{"formula": "aqueous [Au(C2H3N3)2(H2O)2]³⁺", "case": "square planar, singlet, ligand bound by 2 ring N, protonated at ring N ×2; ligand, in any protonation state: 1,2,4-triazole", "xc": "B3LYP-D4/C-PCM with no outer waters", "shortest bond length from Au to the ligand's ring N [Å]": 1.986, "longest bond length from Au to the ligand's ring N [Å]": 1.993, "bond length from Au to water [Å]": 2.045}